LiCdAlTe₃ in C222 was studied in r²SCAN+rVV10, where its bulk elastic modulus equals 36 GPa. Within r²SCAN+rVV10, CsLiCN₂ in P4/nmm is found to have a net spin moment of 0.00 μ_B/atom. The (0001) facet of BaMnO₂ in P3₁21 was studied in r²SCAN+U, where its surface energy per unit area equals 0.97 J/m2. Within HSEsol, AgHgVO₄ in C2/c is found to have a computed smallest valence-to-conduction band separation at the same k-point of 3.00 eV, a computed E_gap with SO coupling of 2.97 eV, a crystal density of 6.96 g/cm³ and a ΔE vs. competing phases of -13 meV/atom. Within r²SCAN, the (110) surface of LuSiO2N in C2/c is found to have a surface energy per unit area of 1.46 J/m2. Within r²SCAN+rVV10, BaThSbS in P4/nmm is found to have an E_f of -1.75 eV per atom. The (010) facet of LiMgTeBr in Pca2₁ was studied in r²SCAN+rVV10, where its surface energy per unit area equals 0.21 J/m2. Fe₂PdAl₂B₂ in Cmmm was studied in r²SCAN, where its G equals 110 GPa and its Young's modulus equals 280 GPa. Within r²SCAN, W₅Ge₂ in I4/mmm is found to have a net spin moment of 0.00 μ_B/atom. Within r²SCAN, Ba₂SrNiNb₂O₉ in P3̄m1 is found to have an E_f of -2.96 eV per atom. Within r²SCAN, W₂ReAl₂ in Cmmm is found to have a crystal density of 13.46 g/cm³, a ΔE vs. competing phases of 79 meV/atom, an E_coh of 6.29 eV per atom and a DOS at E_F of 0.46 per eV per atom. Within r²SCAN, SrAl₄O₇ in P6₃/m is found to have an E_f of -3.33 eV per atom. Within r²SCAN, Ti₇Al₁₃ in Pmmm is found to have an E_f of -0.46 eV per atom. The (101) facet of Ag₂In₂Te₃S in C2 was studied in r²SCAN+rVV10, where its surface energy per unit area equals 0.42 J/m2. Within HSE, CeThO₄ in R3̄m is found to have a computed smallest valence-to-conduction band separation at the same k-point of 3.73 eV, a crystal density of 8.75 g/cm³ and a ΔE vs. competing phases of 12 meV/atom. Within r²SCAN, GaSi₆P in R3m is found to have an E_f of -0.03 eV per atom.